Calculated properties

r2SCAN+SOC predicts that an Al8Ru(001) slab (I4/mmm) (d_slab = 7.8 Å) (remark: doubtful) has a DOS near E_F (about ±0.2 eV) of 0.323 states/eV per atom.
PET-OMat-S (machine-learned potential) gives the (100) surface of ScCoH3 (Cmcm) (6.9 Å film) a surface formation energy of 1.36 J/m².